Simulation summary

At the PBEsol ΔSCF on HSE06 geometries level, an Al atom (bonded to 5 O at 1.80 to 2.01 Å; 3.2 Å from the defect's centre; 1.8 Å into the amorphous Al2O3 from the interface) at an O vacancy (charge +2; 2.1 Å into the amorphous Al2O3 from the interface) in a stack of amorphous Al2O3 on amorphous In3GaZn2O8 (remark: atoms' shifts narrowly missed their lab check; one small model of the interface; includes a wider rearrangement of the stack; atoms move off their sites; the frozen core made Al's shifts 12% off in test molecules) shows an Al 2p core-electron binding energy shift (ΔCEBE), zeroed at the interior average of the amorphous Al2O3 film without the defect of 0.60 eV, an initial-state Al 2p CLS vs. the mean line of the defect-free a-Al2O3 interior of 0.72 eV and a core-hole relaxation contribution to the Al 2p chemical shift vs. the defect-free a-Al2O3 interior average of -0.12 eV.
According to LAK on r²SCAN geometries, an O atom (bonded to 4 In; 2.36 Å from the defect) at interstitial H (charge +1; as a hydroxyl; nearest metals Ga at 2.3 Å, In at 2.7 Å, In at 2.7 Å, In at 2.9 Å and In at 2.9 Å) in a-InGaZnO (In:Ga:Zn = 3:1:2) (remark: such values missed their lab check; a learned potential made the glass; includes a lasting rearrangement of the glass) has a NQCC C_Q for ¹⁷O of -2.85 MHz.
According to HSE06 on r²SCAN geometries, an In atom (neighbours O at 2.03, 2.05, 2.07 and 2.07 Å; nearest metal Zn at 3.27 Å; 2.26 Å from the defect) at an O vacancy (charge +2; the missing O was bonded to 2 In, 1 Ga and 1 Zn; nearest metals Ga at 2.1 Å, In at 2.3 Å, Zn at 2.6 Å, In at 3.1 Å and Zn at 3.3 Å) in a-InGaZnO (In:Ga:Zn = 1:2:1) (remark: such values missed their lab check, which had only other elements; a learned potential made the glass) has a C_Q(¹¹⁵In) of -192 MHz and an EFG tensor asymmetry of 0.25.
At the level of a collision-limit estimate on ωB97M-V//PBE0-D3(BJ), the gas-phase reaction [Zn(Me-amd)2]2 → 2 Zn(Me-amd)2 (Me-amd: N,N'-dimethylacetamidinato) (remark: not checked against measurements) shows a log10 k_∞ (s⁻¹), upper bound, 200 °C of 5.5, a log10 k_∞ (s⁻¹), upper bound, 300 °C of 8.1 and a log10 k_∞ (s⁻¹), upper bound, 400 °C of 9.9.
At the HSE06 ΔSCF on r²SCAN+rVV10 geometries level, a surface Hf atom (bonded to 4 O, and to 2 Cl of the adsorbate; 0.8 Å below the adsorbate-free surface's top heavy atom) beside intact adsorbed BCl3 on bare (001) surface of monoclinic HfO2 (coverage = 0.95/nm2) (remark: its lab check passed, but had no case like this; the surface is metastable, as it has a lower form; its calibration, in a metal, may not carry over; at best metastable, as a reacted form is lower; a bond of the surface opens; less sure for a transition metal in a compound) shows a binding energy E_b of the hafnium 4f7/2 level with respect to the vacuum level of the surface without adsorbates (calibrated to one measured line) of 22.43 eV.
According to r²SCAN, diffusion of interstitial Pd in hexagonal titanium (Ti) (space group P6_3/mmc) (remark: not checked against measurements; a lower path may be missing) has a transition-state solution energy of Pd, highest saddle, vs. elemental bulk Pd of 1.58 eV.
According to HSE06, an S-decorated O vacancy near the Al2O3 interface on the As-terminated In0.5Ga0.5As(001) surface (1.0 Å into amorphous Al2O3 from interface 1, the upper As-terminated In0.5Ga0.5As(001) face against Al2O3) (remark: one site in one model; includes a wider rearrangement of the stack; not checked against measurements) has a passivation reaction energy (negative if exothermic) exchanging atoms with orthorhombic S8 (Fermi level at mid-gap of In0.5Ga0.5As) of -1.23 eV and a passivation reaction energy (negative if exothermic) from H2S, releasing H2 (Fermi level at mid-gap of In0.5Ga0.5As) of -0.80 eV.
According to r²SCAN on HSE06 geometries, W on Ga's site in zinc-blende GaAs (space group F-43m) (charge 0, spin 1/2, about D2d symmetry, nucleus: Ga with 4 As at 2.45 to 2.46 Å, 8.02 Å from the atom with the most spin, mean of 4 alike) (remark: the ground state is unsure) has a net unpaired spin inside the atomic Voronoi polyhedron of 0.002 electrons.
According to r²SCAN, Cl migration by the interstitial mechanism in zinc-blende ZnS (space group F-43m) (path: the lowest for long-range travel, charge +1) (remark: a rival form or path lies close; not checked against measurements) has an E_m(ΔV/V_0 = -1.5%, hydrostatic strain) of 0.716 eV, an E_m(ΔV/V_0 = +1.5%, hydrostatic strain) of 0.730 eV, an E_m at -2% biaxial (001) in-plane strain, most favourable orientation of 0.726 eV, an E_m at +2% biaxial (001) in-plane strain, most favourable orientation of 0.760 eV, a minimum hopping barrier among orientations at ε = -1% under uniaxial stress σ ∥ [110] of 0.751 eV and a minimum hopping barrier among orientations at ε = +1% under uniaxial stress σ ∥ [110] of 0.751 eV.
According to RPBE//r²SCAN+rVV10, the ligand transfer F* + SOCl2 → Cl* + SOFCl, which hands Cl to a top Li atom (originally bonded to 5 F) on LiF (100) (surface unit cell of 1.18 nm²) (remark: r2SCAN+rVV10 missed its lab check on barriers; a lower path may exist) has an activation barrier relative to the adsorbed state of 1.10 eV, a relative energy of the transition state, with the separated reactants as zero of 1.31 eV, a reverse activation barrier relative to the adsorbed products of 0.71 eV and an overall activation barrier including product desorption (maximum energy increase from any state to a subsequent one) of 1.31 eV.
At the harmonic transition-state theory on optB88-vdW//rev-vdW-DF2 level, the reaction CH3CHC* → CH2CHC* + H* on Si-terminated Mo5Si3(110) (remark: the same calculation in rev-vdW-DF2 missed its lab check on barriers) shows a log10 k_fwd (s⁻¹) at 200 °C of 2.1, a log10 k_fwd (s⁻¹) at 300 °C of 4.0, a log10 k_fwd (s⁻¹) at 400 °C of 5.3 and a 300 °C reverse rate constant per site at unit coverages, log10(k/s⁻¹) of 4.1.
According to HSE06 on r²SCAN geometries, a Zn atom (bonded to 4 O; 3.16 Å from the defect) at an O vacancy (charge 0; the missing O was bonded to 5 Zn; nearest metals Zn at 1.9 Å, Zn at 2.0 Å, Zn at 2.1 Å, Zn at 2.4 Å and Zn at 2.6 Å) in gallium zinc oxide (amorphous, 1 Ga per 5 Zn) (remark: such values missed their lab check; a learned potential made the glass) has a C_Q (e²qQ/h) of ⁶⁷Zn of 35.0 MHz.
At the r²SCAN on r²SCAN+rVV10 geometries level, a surface Ti atom (bonded to 6 O; 1.5 Å below the adsorbate-free surface's top heavy atom; Ti-O 1.81 to 2.16 Å) beside intact adsorbed ZrCl4 on hydroxylated (001) surface of anatase TiO2 with 4.7 terminal OH groups per nm² (coverage = 0.78/nm2) (remark: the real surface's full reconstruction is left out) shows a Ti Bader charge (ground state) of 2.33 e.
According to HSE06 ΔSCF on r²SCAN geometries, a Zn atom (neighbours O at 1.87, 1.87 and 1.92 Å; nearest metal Zn at 2.83 Å; 2.45 Å from the defect) at an O vacancy (charge +2; the missing O was bonded to 2 In, 1 Ga and 1 Zn; nearest metals In at 2.3 Å, Zn at 2.5 Å, Ga at 2.8 Å, In at 2.8 Å and Ga at 3.0 Å) in a-InGaZnO (In:Ga:Zn = 1:1:2) (remark: not checked against measurements; a learned potential made the glass; without the cell's charged background, about 0.2 eV higher per unit of positive charge) has a core-electron binding energy shift ΔCEBE of Zn 2p from the Zn mean in the defect-free film of 1.06 eV.
At the r²SCAN on HSE06 geometries level, B incorporated on the Ga sublattice neighboring Mg incorporated on the Ga sublattice in gallium mononitride (GaN) (charge 0, spin 1/2, about C1 symmetry, nucleus: N with 4 Ga at 1.94 to 1.96 Å, 2.97 Å from the atom with the most spin) (remark: in a test radical the isotropic part was over 25% off the all-electron value) shows a ¹⁴N isotropic hyperfine coupling constant of 5.17 MHz and an axial part b of the ¹⁴N hyperfine interaction (A∥ = a_iso + 2b) of 2.86 MHz.
According to r²SCAN on HSE06 geometries, Hg incorporated on the Zr sublattice in baddeleyite (zirconium(IV) oxide) (charge -1, spin 1/2, about C1 symmetry, nucleus: Hg with 6 O at 2.12 to 2.43 Å, part of the defect, 2.2 Å from the atom with the most spin) (remark: this charge is never the stable one; the isotropic part lacks core polarization) has a ¹⁹⁹Hg isotropic hyperfine coupling constant A_iso of -1386 MHz and an anisotropic ¹⁹⁹Hg hyperfine constant b (A∥ = a + 2b) of -116 MHz.